{"compound": "amorphous SiO2 with 4.1 OH/nm²", "system": "reaction O-H* + SiH2(NHtBu)2 → O-SiH2(NHtBu)* + tBuNH2 (first ligand exchange), 1.45 nm² simulation cell", "method": "HSE06-D3(BJ)//r2SCAN+rVV10", "remark": "r2SCAN+rVV10 missed its lab check on barriers; one patch of a glass that a learned potential made", "activation barrier (from the adsorbed state) [eV]": 0.44, "transition-state energy (relative to the separated reactants) [eV]": -0.93, "reverse barrier (from the adsorbed products) [eV]": 0.59, "overall barrier (largest rise from any state to a later one, desorption included) [eV]": 0.59}
{"compound": "Cl-terminated Si(100)-(2×1) (one Cl per dimer atom)", "system": "etch step (*Si)2(*SiCl)SiCl + HCl(g) → (*Si)2SiCl2 + *SiHCl (HCl breaking the Si-Si dimer bond; biaxially strained by +2%), lateral cell size: 1.23 nm²", "method": "r2SCAN+rVV10", "remark": "this method missed its lab check on barriers; a lower path may exist", "activation barrier (from the adsorbed state) [eV]": 1.58, "transition-state energy (relative to the separated reactants) [eV]": 1.43, "reverse barrier [eV]": 1.76, "overall barrier (largest rise from any state to a later one) [eV]": 1.58}